Simulation summary

otherwise H-covered Si(110), reaction Ga(CH3)2* + H* → GaCH3* + CH4(g) (elimination from an adsorbed fragment; the group's CH3 leaves with the other site's H, and its Ga atom bonds to that site) at two bonded surface atoms (Si-Ga(CH3)2 and Si-H), 1.25 nm² cell by HSE06-D3(BJ)//r2SCAN+rVV10 (remark: its k-points omit Γ, so the gap may be too wide) -> energy of the slab's lowest unoccupied state relative to the vacuum level after reaction and removal of any gas-phase product -2.68 eV
hydroxylated α-cristobalite SiO₂(101) (single silanols, 4.9 OH/nm²), reaction O-GeMe3* + H → O-GeMe2* + CH4 (ligand's removal by a hydrogen atom; following O-H* + GeMe4 → O-GeMe3* + CH4; the grafted Ge is bonded to one O of the surface), calculated in a cell of 1.63 square nanometers by HSE06-D3(BJ)//r2SCAN+rVV10 -> energy of the slab's lowest unoccupied state relative to the vacuum level after reaction and removal of any gas-phase product -3.14 eV